Simulation summary

crystal  symmetry  system  theory  remark  result
InSbTe₃  R3m, No. 160  +4.5% [11̄00]/[0001] shear strain  rVV10  -  theoretical bandgap 0.0 eV
AgAuAl₂O₄  P6̄m2, No. 187  ε = +3% along [0001], all other strain components zero  TASK  -  theoretical bandgap 0.8 eV
AgAuZnGeTe₄  I4̄, No. 82  -  PBEsol  -  compression modulus 52 GPa
Ta2W2Cu  I4/mmm  -  EAM (force field)  -  elastic tensor component C44 106.3 GPa; Poisson's ratio νH in the Hill approximation 0.297; longitudinal wave speed cL in a polycrystal 4.257 km s⁻¹; polycrystalline transverse sound velocity 2.288 km s⁻¹; θD^el 302.8 K
YAg4Al  F-43m  -  r2SCAN  -  D_calc 7.819 g/cc; average nearest-neighbor distance 2.894 Å; lattice parameter along the a axis 7.747 Å; average Al-site bond length (16 nearest neighbors) 3.247 Å
BaMg₂S₃  Immm, No. 71  -  HSE06  -  volume per atom 23 Å³/atom
Nb₄Pd  Fmmm, No. 69  -  PBEsol  -  frequency of the lowest Γ-point optical mode (negative values denote imaginary frequencies) 49.88 cm-1
Mn2Rh2BiSb  P-4m2  -  AM05  doubtful: it includes the strain energy of another functional's geometry  mixing energy relative to MnRhSb and MnRhBi in the F4̄3m structure 2.280 meV per atom
SrLaO₄  Cm, No. 8  +0.75% biaxial strain parallel to (100)  r2SCAN  -  lattice parameter along the a axis 6.942 Å; unit-cell parameter b 4.125 Å; length of lattice vector c 6.861 Å; D_calc 4.948 g/cc; average nearest-neighbor distance 2.020 Å; longest O–neighbour distance in the first coordination sphere 2.611 Å
Ag₂CuTaTe₄  P4̄2m, No. 111  -  SevenNet-l3i5 (machine-learned potential)  -  frequency of the lowest Γ-point optical mode (negative values denote imaginary frequencies) 26.48 cm-1
Sn₂Si₃Ge₃  Pm, No. 6  -  vdW-DF3-opt2  -  mixing energy relative to SnGe₃ and SnSi₃ in the Pmn21 structure 13.72 meV per atom
PbMg₄TeS₂Se₂  Cm, No. 8  -  r2SCAN  -  hole conductivity effective mass (directional harmonic mean) 0.546 m0; max. Γ phonon freq. (computed cell) 318.8 cm-1; mixing energy relative to PbMg₄S₃Se₂ and PbMg₄Te₃Se₂ in the C2/m structure 2.829 meV per atom
CdPbGeO₄  Pmc2₁, No. 26  +1.6% biaxial strain parallel to (100)  HSEsol+SOC  -  volume per atom 14 Å³/atom
Sr3Hf2TiPt6  Cmmm  -  r2SCAN+rVV10  -  DOS near EF (about ±0.4 eV) 0.555 states/eV per atom
MoW2AlN4  P3m1  -  r2SCAN+SOC  -  DOS near EF (about ±0.2 eV) 0.559 states/eV per atom
CsNaS  P6̄m2, No. 187  -  HSE06  -  theoretical bandgap 2.9 eV